Be2Hg2STe3 [Pmm2] | DFT-r2SCAN | volume: 26.2 Å^3/atom
YGa4ScN6 [P3m1] | DFT-PBEsol | volume: 12.8 Å^3/atom